{"formula": "Tm2Re3Si5", "sg": "P4/mnc", "xc": "r²SCAN", "NN Re–Si separation [Å]": 2.44, "NN Tm–Si separation [Å]": 2.82}
{"formula": "NbS2", "sg": "P-6m2", "xc": "r2SCAN+rVV10", "average Bader charge of Nb [e]": 1.73, "average Bader charge of S [e]": -0.87}
{"formula": "Cl1 Gd1 H1 I1", "sg": "P63mc, No. 186", "xc": "r2SCAN+rVV10", "absolute local spin moment on Gd including SOC [μ_B]": 6.84}
{"formula": "Ba-Rh-In compound Ba2RhIn2", "sg": "C2/m, No. 12", "xc": "r²SCAN", "average Bader charge of Ba [e]": 1.12, "average Bader charge of Rh [e]": -1.19, "average Bader charge of In [e]": -0.53}
{"formula": "Sr2In2Bi3", "sg": "C2/m", "xc": "r2SCAN+rVV10", "electronic density of states N(EF) with SO coupling [per eV per atom]": 0.22}
{"formula": "Au-Al-Bi compound Au8Al2Bi", "sg": "C2/m, No. 12", "xc": "r²SCAN", "CIE L*": 88, "color coordinate a*": 0.00, "CIELAB b*": 1, "CIELAB chroma C*": 1}
{"formula": "N5 O3 Sc8", "sg": "R-3m, No. 166", "xc": "r²SCAN", "stiffness coefficient c11 [GPa]": 412, "stiffness coefficient c12 [GPa]": 102, "stiffness coefficient c13 [GPa]": 104, "stiffness coefficient c33 [GPa]": 399, "stiffness coefficient c44 [GPa]": 153, "stiffness coefficient c14 [GPa]": -2.4}
{"formula": "B1 H1 O4 Zn2", "sg": "P21, No. 4", "xc": "r²SCAN", "bulk elastic modulus [GPa]": 29}
{"formula": "As1 Ge1 S2 Y4", "sg": "P2/m, No. 10", "xc": "r²SCAN", "CIE L*": 62, "color coordinate a*": 1, "CIELAB b*": 0.00, "CIELAB chroma C*": 2}
{"formula": "H1 I1 N2 Sr4", "sg": "R-3m, No. 166", "xc": "r²SCAN", "hole effective mass in the ab plane [m₀]": 11}
{"formula": "La4 Mg2 O12 Ru1 Sr2", "sg": "P4/nmm, No. 129", "xc": "r²SCAN", "N_4d(EF) of Sr in states/(eV·Sr atom)": 0.024, "N_5d(EF) of La in states/(eV·La atom)": 0.002, "N_4f(EF) of La in states/(eV·La atom)": 0.001, "N_4d(EF) of Ru in states/(eV·Ru atom)": 0.92, "N_2p(EF) of O in states/(eV·O atom)": 0.034}
{"formula": "La-Pd-Cu-Sn compound LaPdCuSn2", "sg": "P21/m, No. 11", "xc": "r²SCAN", "volume per atom [Å³ per atom]": 22}